Calculated properties

a-Al2O3 (7.2 OH/nm²), reaction OH* + tBuCOOH → O2CtBu* + H2O (tBuCOOH = pivalic acid), lateral cell area: 1.11 nm² / ωB97M-V//r2SCAN+rVV10 (remark: r2SCAN+rVV10 missed its lab check on barriers; includes a surface proton's move; one patch of a glass that a learned potential made; the slab has a lower form) / activation energy E_a referenced to the adsorbed state 0.26 eV
β-Si3N4(0001) with surface group densities of 6.0 nm⁻² (OH) and 6.0 nm⁻² (NH), reaction O-H* + Hf(OiPr)4 → O-Hf(OiPr)3* + iPrOH (Hf(OiPr)4 = tetraisopropoxohafnium), lateral cell area: 1.50 nm² / HSE06-D3(BJ)//r2SCAN+rVV10 (remark: r2SCAN+rVV10 missed its lab check on barriers; the slab has a lower form) / activation energy E_a referenced to the adsorbed state 0.40 eV / E_TS relative to the separated reactants -1.26 eV
clean Ge(001)-2×1, strained by +1.5% in its plane, reaction SiH3CH3(g) → SiH2CH3* + H* (dissociative adsorption) at the two atoms of one dimer (bare Ge and bare Ge), 2.64 nm² cell / RPBE//r2SCAN+rVV10 (remark: r2SCAN+rVV10 missed its lab check on barriers) / E_a (relative to the adsorbed state) 0.48 eV / E_TS relative to separated reactants 0.73 eV / reverse barrier height E_b,rev 1.54 eV / overall barrier height, largest energy difference between any state and a later, higher one 0.73 eV
a-SiO2 with free OH at 1.4 per nm², ligand transfer O* + NbCl5 → O-NbCl4* + Cl*, which hands Cl to a top Si atom (originally bonded to 4 O), lateral cell area of 1.45 nm² / RPBE//r2SCAN+rVV10 (remark: not checked against measurements; a higher saddle may lie on the way; a lower path may exist; one patch of a glass that a learned potential made; the site is in a strained three-membered ring; the surface is metastable, as it has a lower form) / activation energy E_a, referenced to the adsorbed state 1.36 eV / transition state energy with respect to the separated reactants 1.51 eV / transition-state energy relative to the final state, E_TS − E_FS 1.75 eV / maximum energy climb along the reaction path, from any state to a later one 1.51 eV
amorphous Si2N2O with 1.7 NH2, 3.4 OH and 3.4 NH per nm², reaction BuSH → SBu* + H* (by S-H scission, opening one of the surface's Si-N bonds; BuSH = butanethiol), 1.18 nm² cell / rev-vdW-DF2//r2SCAN+rVV10 (remark: r2SCAN+rVV10 missed its lab check on barriers; its edge-sharing tetrahedra may be unusually reactive; one patch of a glass that a learned potential made; the slab has a lower form) / activation energy E_a referenced to the adsorbed state 1.36 eV / E_TS relative to the separated reactants 0.69 eV
bare TiN(100), reaction [C5H4N]* + Hf(NMe2)4 → NMe2* + [C5H4N]Hf(NMe2)3* (Hf(NMe2)4 = tetrakis(dimethylamido)hafnium) at a full inhibitor layer of pyridine (bound by pyridine → C5H4N* + ½ H2; 4.5 per nm²), less one molecule per cell,, 1.78 nm² cell / r2SCAN+rVV10 (remark: not checked against measurements; from a constrained structure, not a true saddle; its electronic state is in doubt) / activation energy E_a referenced to the adsorbed state 3.22 eV
fluorinated wurtzite ZnO(10-10), with 11.9 F per nm², ligand transfer F* + Sn(acac)2 → acac* + SnF(acac), which hands acac to a top Zn atom (originally bonded to 4 F and 1 O), 1.34 nm² cell / ωB97M-V//r2SCAN+rVV10 (remark: r2SCAN+rVV10 missed its lab check on barriers; a higher saddle may lie on the way; a lower path may exist; the barrier may be largely the molecule's release from another site; the saddle may be that of another motion; the surface is metastable, as it has a lower form) / activation energy E_a, referenced to the adsorbed state 0.52 eV / transition state energy with respect to the separated reactants -1.10 eV / activation energy of the reverse reaction, measured from the adsorbed products 1.31 eV
otherwise H-passivated Si(001)-2×1 surface with rebonded SB steps, reaction SiH2Cl2(g) → SiHCl2* + H* (dissociative adsorption) at the two atoms of the upper terrace's last dimer (bare Si and bare Si), 4.73 nm² slab cell / r2SCAN+rVV10 (remark: this method missed its lab check on barriers) / E_a (relative to the adsorbed state) 0.19 eV / E_TS relative to separated reactants -0.13 eV / reverse barrier height E_b,rev 2.25 eV / overall barrier height, largest energy difference between any state and a later, higher one 0.19 eV
a-SiCN:H with 39 at.% H (modeled as Si36N22C28H54), reaction Si-CH3 + H2 → Si-H + CH4 of one molecule with one Si-CH3 bond, for the bond with the lowest-energy transition state found / rev-vdW-DF2 on r2SCAN+rVV10 geometries (remark: barely checked against measurements; the glass is a bond-switching model; probably about 0.2 eV too low, to judge by coupled cluster on molecules) / E_a (from the molecule's lowest state next to the bond) 2.60 eV
hydrogen-terminated AlN(0001) surface, reaction Al(CH3)3(g) + H* → Al(CH3)2* + CH4(g) (exchange with a surface group; the molecule's C atom bonds to the surface group's H atom, and the rest of the molecule stays on the surface) at a surface Al atom, H adatoms at 0.75 per surface atom, 1.00 nm² cell / ωB97M-V//r2SCAN+rVV10 (remark: not checked against measurements; other bonds change too) / activation energy from the start of the reaction path 2.32 eV / E_TS relative to separated reactants 0.25 eV / reverse reaction barrier relative to the adsorbed product state 2.21 eV
otherwise H-terminated Si0.5Ge0.5(001)-(2×1), coherently strained to Si (−2.0% strain), reaction SiH2Cl2(g) → SiH2Cl* + Cl* (dissociative adsorption) at the two atoms of one dimer (bare Ge and bare Ge), 2.36 nm² slab cell / RPBE//r2SCAN+rVV10 (remark: r2SCAN+rVV10 missed its lab check on barriers; one random arrangement of the alloy) / E_a (relative to the adsorbed state) 0.43 eV / E_TS relative to separated reactants 0.65 eV / reverse barrier height E_b,rev 1.35 eV / overall barrier height, largest energy difference between any state and a later, higher one 0.65 eV
H-covered 4H-SiC(000-1) with bilayer steps, apart from the reacting sites, reaction CH3* → CH2* + H* (decomposition of an adsorbed fragment; the group's H moves to a surface Si atom that is two bonds from its site) at two neighbouring atoms of a step's edge (Si-CH3 and bare Si), 2.62 nm² slab cell / rev-vdW-DF2//r2SCAN+rVV10 (remark: r2SCAN+rVV10 missed its lab check on barriers) / reaction barrier 1.34 eV / reverse barrier height E_b,rev 0.76 eV
HfF4(100), ligand transfer F* + AlCl(CH3)2 → Cl* + AlF(CH3)2, which hands Cl to a top Hf atom (originally bonded to 6 F), 1.52 nm² cell / rev-vdW-DF2//r2SCAN+rVV10 (remark: r2SCAN+rVV10 missed its lab check on barriers; a higher saddle may lie on the way; a lower path may exist) / activation energy E_a, referenced to the adsorbed state 0.22 eV / transition state energy with respect to the separated reactants -1.23 eV / activation energy of the reverse reaction, measured from the adsorbed products 0.20 eV / max_(i<j) (E_j − E_i) along the reaction path, including desorption 1.46 eV
tetragonal SrTiO3(001) (clean, SrO-terminated), etch step *OH + *OH → *O + H2O(g) (H2O forming from OH and a neighbouring OH; once the site has reacted with 2 HF), lateral cell area of 1.21 nm² / RPBE//r2SCAN+rVV10 (remark: not checked against measurements; the initial surface may have a lower form) / activation energy E_a 0.79 eV / E_TS − E_intermediate for the reverse step 0.05 eV
a-HfO2 (6.7 OH/nm²), reaction O-[C4H12NSi]* + Hf(OtBu)4 → O-Hf(OtBu)3* + [C4H12NSi]OtBu (Hf(OtBu)4 = tetrakis(tert-butoxo)hafnium) at a full inhibitor layer of bis(dimethylamino)dimethylsilane (bound by SiMe2(NMe2)2 + H* → SiC4H12N* + C2H7N; 1.7 per nm²), less one molecule per cell,, lateral cell area: 1.19 nm² / optB88-vdW//r2SCAN+rVV10 (remark: not checked against measurements; crowded by its periodic images; from a constrained structure, not a true saddle; one patch of a glass that a learned potential made) / activation energy E_a referenced to the adsorbed state 1.46 eV
NiCl2(10-14) slab, ligand transfer Cl* + Al(CH3)3 → CH3* + AlCl(CH3)2, which hands CH3 to a top Ni atom (originally bonded to 5 Cl), lateral cell area of 1.44 nm² / r2SCAN+rVV10 (remark: this method missed its lab check on barriers; a lower path may exist; its electronic state is in doubt; no saddle was found; the product has a lower form) / activation energy E_a, referenced to the adsorbed state 2.30 eV / max_(i<j) (E_j − E_i) along the reaction path, including desorption 2.30 eV
Mo(110), with half a layer of O in threefold hollows (2×1), reaction aniline → C6H6N* + H* (by C-H scission, with the H going to the surface's O), 1.12 nm² cell / r2SCAN+rVV10 (remark: this method missed its lab check on barriers) / activation energy E_a referenced to the adsorbed state 1.15 eV / E_TS relative to the separated reactants -0.23 eV
MgF2(110) slab, ligand transfer F* + SiCl2(CH3)2 → Cl* + SiFCl(CH3)2, which hands Cl to a top Mg atom (originally bonded to 5 F), lateral cell area of 1.58 nm² / r2SCAN+rVV10 (remark: this method missed its lab check on barriers) / activation energy E_a, referenced to the adsorbed state 0.90 eV / transition state energy with respect to the separated reactants -0.15 eV / activation energy of the reverse reaction, measured from the adsorbed products 0.81 eV
clean (111) facet of Cu, reaction SiMe2(nBu)(NMe2) → SiMe2(nBu)* + NMe2* (SiMe2(nBu)(NMe2) = butyl(dimethylamino)dimethylsilane), lateral cell area: 1.48 nm² / optB88-vdW//r2SCAN+rVV10 (remark: r2SCAN+rVV10 missed its lab check on barriers) / activation energy E_a referenced to the adsorbed state 1.92 eV / E_TS relative to the separated reactants 0.77 eV
clean (110) facet of W, reaction Hf(NEtMe)4 → Hf(NEtMe)3* + NEtMe* (Hf(NEtMe)4 = tetrakis(ethylmethylamido)hafnium), lateral cell area: 1.13 nm² / optB88-vdW//r2SCAN+rVV10 (remark: r2SCAN+rVV10 missed its lab check on barriers; crowded by its periodic images) / activation energy E_a referenced to the adsorbed state 0.52 eV / E_TS relative to the separated reactants -2.68 eV
Ru(0001), with a quarter layer of O in hcp hollows (2×2), reaction Hf(NMe2)4 → Hf(NMe2)3* + NMe2* (dissociative adsorption), 1.01 nm² cell / r2SCAN+rVV10 (remark: this method missed its lab check on barriers; crowded by its periodic images) / E_a (relative to the adsorbed state) 0.20 eV / E_TS relative to separated reactants -3.02 eV / reverse barrier height E_b,rev 0.04 eV / overall barrier height, largest energy difference between any state and a later, higher one 0.20 eV
amorphous La2Si2O7, reaction Si-O + H2O → Si-OH + H-O of one molecule with one Si-O bond, at one 1.59 Å bond picked for a low transition state, with the attacked Si bonded to 4 O, and the leaving O to 1 Si and 2 La at angles of 105° and 141° to the bond / r2SCAN+rVV10 (remark: barely checked against measurements; a learned potential made the glass; other bonds change too; probably about 0.2 eV too low, to judge by coupled cluster on molecules; the search is unsure in glasses with a metal; includes the molecule's move from another atom, where it may react more easily; the attacked bond doesn't fully break; a higher saddle may lie on the way) / E_a (from the molecule's lowest state next to the bond) 0.72 eV